At the DFT (r2SCAN) level, BeNi2Si2 in No. 164 shows a net magnetic moment μ of 0.00 μB per atom. According to r2SCAN, of the electrons alone, at long wavelengths, SmSbO4 in P21/c has a refractive index n of 2.026 and a birefringence of 0.057. At the DFT (r2SCAN) level, SnPdNiMg in No. 216 shows a mean atomic volume of 15.6 Å³/atom. According to DFT (r2SCAN), Ac2BeO4 in P21/c has a mean atomic volume of 13.7 Å³/atom.